Simulation summary

Task: estimate the HISS result for a substitutional chlorine impurity (Cl_O) in an amorphous oxide of In and Zn in the atomic ratio 1:2 (remark: a learned potential made the glass; not checked against measurements; the sites that gave a value needn't be typical).
Answer: standard deviation over sites of the reaction energy of filling the O vacancy (from ½Cl2, charge +2 when empty and +1 when filled, Fermi level at the conduction band minimum) 0.92 eV

Q: What does DD-PBE0 give for Cl on O's site in amorphous Ga-Zn oxide (Ga:Zn = 5:1) (remark: a learned potential made the glass; not checked against measurements; the sites that gave a value needn't be typical)?
A: The standard deviation over sites of the reaction energy of filling the O vacancy (from ½Cl2, charge +2 when empty and +1 when filled, Fermi level at the conduction band minimum) is 0.76 eV.